Simulation summary

Task: estimate the GGA-PBEsol result for the (10-11) surface of SrLa2 (space group P-3m1) (18.6 Å slab).
Answer: DOS within ~0.2 eV of EF 1.588 states/eV per atom

Task: estimate the CHGNet 0.3.0 (machine-learned potential) result for SrFeO2Cl (space group C2/m) (remark: not the ground state; without LO-TO splitting).
Answer: highest-frequency Γ mode without LO–TO splitting 506 cm^-1

Task: estimate the PET-MAD-S 1.6 (machine-learned potential) result for the (110) surface of Ir3ZnGa2 (space group P4/mmm) (8.5 Å slab).
Answer: surface energy per unit area 1.9 J/m^2

Task: estimate the r2SCAN meta-GGA result for the (100) surface of Mg2AgGaS4 (space group I-42m) (8.5 Å slab).
Answer: mean NN distance 2.301 angstrom, height difference between the highest and lowest nuclei in the film 8.777 angstrom and minimum interatomic distance 2.192 angstrom

Task: estimate the PET-OMat-S (machine-learned potential) result for La2NiSn4 (space group Amm2).
Answer: volume 26 Å³ per atom

Task: estimate the r²SCAN+D4 result for a neutral selenium vacancy (V_Se) (site 2 of 5) in In7GaTe3Se5 (space group P3m1) (48-atom supercell).
Answer: calculated maximum bandgap in the neighbourhood of the Fermi energy 0.420 eV and calculated HOMO-LUMO energy gap ΔEHL 0.420 eV

Task: estimate the GGA-PBEsol result for ZrSnO4 (space group I4_1/a) (remark: doubtful: the cell and its end members may not have kept one structure).
Answer: mixing enthalpy with respect to P42/nmc ZrO2 and P42/nmc SnO2 -15.72 meV atom⁻¹

Task: estimate the GGA-PBEsol result for Co7Pd4Ni3 (space group P3m1).
Answer: elastic tensor component C13 138.7 GPa, elastic tensor component C33 374.4 GPa, elastic tensor component C44 61.55 GPa, largest single-site spin moment (m_max) 1.841 μ_B and isotropic Poisson ratio (VRH) 0.331